{"formula": "raspite (WPbO₄)", "sg": "P2₁/c", "xc": "r2SCAN meta-GGA", "mean Pb on-site force constant [N/m]": 89, "mean W on-site force constant [N/m]": 756, "mean O on-site force constant [N/m]": 235}
{"formula": "CdGeAsP", "sg": "Cc", "xc": "r2SCAN meta-GGA", "mean Cd on-site force constant [N/m]": 92, "mean Ge on-site force constant [N/m]": 189, "mean As on-site force constant [N/m]": 159, "mean P on-site force constant [N/m]": 170}
{"formula": "ordered Hg₀.₅Zn₀.₅Se", "sg": "Pna2₁", "xc": "r²SCAN+rVV10", "mean Hg on-site force constant [N/m]": 70, "mean Zn on-site force constant [N/m]": 98, "mean Se on-site force constant [N/m]": 127}
{"formula": "Cu2ZnF8", "sg": "P21/c", "xc": "r2SCAN meta-GGA", "mean Cu on-site force constant [N/m]": 498, "mean Zn on-site force constant [N/m]": 167, "mean F on-site force constant [N/m]": 150}
{"formula": "SnSbF5", "sg": "Pbcm", "xc": "r²SCAN+rVV10", "mean Sn on-site force constant [N/m]": 135, "mean Sb on-site force constant [N/m]": 292, "mean F on-site force constant [N/m]": 88}
{"formula": "V₂Ca₃O₃S₄", "sg": "P6₃", "xc": "r2SCAN meta-GGA", "mean Ca on-site force constant [N/m]": 74, "mean V on-site force constant [N/m]": 430, "mean O on-site force constant [N/m]": 231, "mean S on-site force constant [N/m]": 111}
{"formula": "Ga₂Hf", "sg": "I4₁/amd", "xc": "r2SCAN meta-GGA", "mean Hf on-site force constant [N/m]": 179, "mean Ga on-site force constant [N/m]": 109}
{"formula": "TbCrO4", "sg": "I4122", "xc": "r²SCAN+U", "mean Tb on-site force constant [N/m]": 207, "mean Cr on-site force constant [N/m]": 733, "mean O on-site force constant [N/m]": 232}
{"formula": "K2ThTeO6", "sg": "Fm-3m", "xc": "r2SCAN meta-GGA", "mean K on-site force constant [N/m]": 44, "mean Th on-site force constant [N/m]": 346, "mean Te on-site force constant [N/m]": 710, "mean O on-site force constant [N/m]": 186}
{"formula": "CdS2O7", "sg": "P21/c", "xc": "r2SCAN meta-GGA", "mean Cd on-site force constant [N/m]": 136, "mean S on-site force constant [N/m]": 1242, "mean O on-site force constant [N/m]": 387}
{"formula": "Co3O4", "sg": "Fd-3m", "xc": "r²SCAN+U", "mean Co on-site force constant [N/m]": 410, "mean O on-site force constant [N/m]": 287}
{"formula": "Ga₂CaAs₂", "sg": "P6₃/mmc", "xc": "r2SCAN meta-GGA", "mean Ca on-site force constant [N/m]": 70, "mean Ga on-site force constant [N/m]": 128, "mean As on-site force constant [N/m]": 131}
{"formula": "Ni₂SrO₄", "sg": "P2₁/m", "xc": "r²SCAN+U", "mean Sr on-site force constant [N/m]": 127, "mean Ni on-site force constant [N/m]": 388, "mean O on-site force constant [N/m]": 199}
{"formula": "Rh₃YSi₂", "sg": "Imma", "xc": "r2SCAN meta-GGA", "mean Y on-site force constant [N/m]": 87, "mean Rh on-site force constant [N/m]": 211, "mean Si on-site force constant [N/m]": 200}
{"formula": "SrLiSbS₃", "sg": "P2₁/c", "xc": "r2SCAN meta-GGA", "mean Li on-site force constant [N/m]": 24, "mean Sr on-site force constant [N/m]": 75, "mean Sb on-site force constant [N/m]": 166, "mean S on-site force constant [N/m]": 93}
{"formula": "Ba2MgBiSb", "sg": "Cmc21", "xc": "r²SCAN+rVV10", "mean Ba on-site force constant [N/m]": 58, "mean Mg on-site force constant [N/m]": 57, "mean Bi on-site force constant [N/m]": 71, "mean Sb on-site force constant [N/m]": 70}
{"formula": "ordered SnTe₀.₂₅S₀.₇₅", "sg": "Pm", "xc": "r²SCAN+rVV10", "mean Sn on-site force constant [N/m]": 77, "mean Te on-site force constant [N/m]": 87, "mean S on-site force constant [N/m]": 81}
{"formula": "Rb3K2AuBi2", "sg": "R-3m", "xc": "r²SCAN+rVV10", "mean Rb on-site force constant [N/m]": 19, "mean K on-site force constant [N/m]": 27, "mean Au on-site force constant [N/m]": 69, "mean Bi on-site force constant [N/m]": 61}
{"formula": "Hf₅Si₄", "sg": "P4₁2₁2", "xc": "r2SCAN meta-GGA", "mean Hf on-site force constant [N/m]": 202, "mean Si on-site force constant [N/m]": 179}
{"formula": "Ga₂NiS₄", "sg": "P3̄m1", "xc": "r²SCAN+rVV10", "mean Ni on-site force constant [N/m]": 116, "mean Ga on-site force constant [N/m]": 186, "mean S on-site force constant [N/m]": 157}
{"formula": "Na₂HPO₃·5H₂O", "sg": "Pmn2₁", "xc": "r²SCAN+rVV10", "mean Na on-site force constant [N/m]": 58, "mean H on-site force constant [N/m]": 254, "mean P on-site force constant [N/m]": 976, "mean O on-site force constant [N/m]": 461}
{"formula": "GaYTeO₆", "sg": "P3̄1c", "xc": "r2SCAN meta-GGA", "mean Y on-site force constant [N/m]": 185, "mean Ga on-site force constant [N/m]": 293, "mean Te on-site force constant [N/m]": 782, "mean O on-site force constant [N/m]": 238}
{"formula": "BaCuSi2O6", "sg": "I41/acd", "xc": "r2SCAN meta-GGA", "mean Ba on-site force constant [N/m]": 82, "mean Cu on-site force constant [N/m]": 245, "mean Si on-site force constant [N/m]": 737, "mean O on-site force constant [N/m]": 318}
{"formula": "In₅CuSe₈", "sg": "P4̄2m", "xc": "r²SCAN+rVV10", "mean Cu on-site force constant [N/m]": 58, "mean In on-site force constant [N/m]": 138, "mean Se on-site force constant [N/m]": 117}